Calculated properties

Calculations on the reaction O-H* + Hf(NMe2)4 → O-Hf(NMe2)3* + HNMe2 (Hf(NMe2)4 = tetrakis(dimethylamido)hafnium) at a full inhibitor layer of trimethoxy(propyl)silane (bound by Si(nPr)(OMe)3 + H* → SiC5H13O2* + CH4O; 2.8 per nm²) on amorphous SiO2 film surface with an areal OH density of 4.1/nm² (1.45 nm² surface unit cell, gas-phase pressure of 10 Pa) with transition-state theory on ωB97M-V//r²SCAN+rVV10 (remark: not checked against measurements; from a constrained structure, not a true saddle; one patch of a glass that a learned potential made; the slab has a lower form; with estimated vibrations) yield a log₁₀ of the net reaction rate per surface site (s⁻¹) at 150 °C, side reactions ignored of -19.4, a log₁₀ of the net reaction rate per surface site (s⁻¹) at 250 °C, side reactions ignored of -16.7 and a log₁₀ of the net reaction rate per surface site (s⁻¹) at 350 °C, side reactions ignored of -14.9.